Simulation summary

Compound & Symmetry & Method & Cl 3p orbital occupancy per atom & Barycentre of the filled part of the Cl 3p band referenced to the valence band edge Ev [eV] & F 2p orbital occupancy per atom & Barycentre of the filled part of the F 2p band referenced to the valence band edge Ev [eV] \\
\hline
Tl4SClF & P21/m & r²SCAN+rVV10 & 5.4 & -2.92 & 5.6 & -4.70 \\